Calculated properties

GW (G0W0 from PBE) gives ordered Ge0.5Si0.5O2 [Cmmm] (uniaxial strain ε = -1.6% along [100]) a calculated VBM–CBM gap of 5.7 eV.